Simulation summary

| crystal | symmetry | functional | remark | ΔH_mix relative to CsSnBi (P63mc) and RbSnBi (P63mc) [meV atom⁻¹] |
|---|---|---|---|---|
| Cs3RbSn4Bi4 | Cm | vdW-DF | doubtful: it includes the strain energy of another functional's geometry | 1.033 |